Computed values

OH-terminated SiO2(101) (α-cristobalite, single silanols, 4.9 OH nm⁻²), etch step (*O)3SiBr + HCl(g) → (*O)3SiCl + HBr(g) (HCl replacing Br), 1.63 nm² surface cell; RPBE//r2SCAN+rVV10 (remark: r2SCAN+rVV10 missed its lab check on barriers); reaction barrier measured from the adsorbed initial state: 1.99 eV; E(TS) − E(separated reactants): 1.86 eV; reverse activation energy relative to the adsorbed products: 1.96 eV